Simulation summary

Formula  Symmetry  Case  Theory  Remark  Result  lab value
PbCd2Se3(010) surface  No. 15  slab thickness = 12.3 Å  HSE12  -  E_vac − E_CBM 3.7 eV  -
TaO2I  No. 63  two-dimensional crystal, 2L  HSE06+D3  -  VBM depth below vacuum 6.1 eV  -
Mg2MnI6  -  neutral vacant Mn site (Va_Mn) in a sheet, supercell of 36 atoms  HSE06  -  E_vac − E_CBM 6.7 eV  -
Ba2PdAg3Sb4  No. 115  Cu atom occupying an Ag lattice site (Cu_Ag) (4-fold site), 1 in every 12 substituted  r2SCAN  -  cell parameter a 4.854 Å; cell parameter along the c axis 11.22 Å; mean dopant–neighbour distance over the 4 closest atoms 2.658 Å; lattice volume change on a per-atom basis -0.801 %  -
K2NiF4-type barium orthostannate  -  Na atom occupying a Ba lattice site (Na_Ba), 1 in every 10 substituted  r2SCAN+D3(BJ)-ATM  -  calculated widest gap in the density of states around EF 3.481 eV; calculated gap between the highest occupied and lowest unoccupied levels 0.000 eV  -
IrNi4(100) surface  No. 87  slab thickness = 8.4 Å  PBEsol  -  work function Φ 5.0 eV  -
chalcopyrite copper aluminum ditelluride  -  Cd atom occupying a Cu lattice site (Cd_Cu), 1 in every 8 substituted  TPSS  -  calculated widest gap in the density of states around EF 1.209 eV; calculated gap between the highest occupied and lowest unoccupied levels 0.000 eV  undoped CuAlTe2 (chalcopyrite, I-42d): band gap = 2.06 eV (300 K)
CaBe2N2(100) surface  No. 140  slab thickness = 11.1 Å  r2SCAN+D4  -  calculated minimum direct energy gap 2.610 eV  -
WCl3Br  No. 71  -  optB86b-vdW  doubtful: it includes the strain energy of another functional's geometry  formation enthalpy -1.0 eV atom⁻¹  -
BaIn6Al2  No. 123  -  MS-B86bl  -  atomic volume 27 Å³ per atom  -
LaNiSi2  -  (11-20) slab, ~8 Å thick, indexed on the ordered crystal's axes, outermost La replaced by Y  vdW-DF-cx  -  calculated energy band gap 0.0 eV  -
Hf2SnS5Se  -  neutral antisite Se on the S sublattice (Se_S) (site 2 of 5) in a sheet, 27 atoms per supercell, pure elements as reference  LDA  doubtful: it includes the strain energy of another functional's geometry  ΔEf 0.3 eV  -
rock-salt niobium carbide  No. 225  Sb atom occupying a Nb lattice site (Sb_Nb), 1 in every 16 substituted  r2SCAN  -  substitution energy 6.1 eV  -
Ca5P3H  No. 193  neutral Ca self-interstitial (Ca_i), 36 atoms per supercell, pure elements as reference  BLYP  doubtful: it includes the strain energy of another functional's geometry  ΔEf 3.4 eV  -
Cs2AgF5  No. 123  -  r2SCAN  -  formation enthalpy -2.2 eV atom⁻¹  -
Ca3Pd2In3Ge(10-10) surface  No. 189  slab thickness = 19.7 Å  r2SCAN+D3(BJ)-ATM  -  electronic density of states near the Fermi level (within about 0.2 eV) 0.327 states/eV per atom  -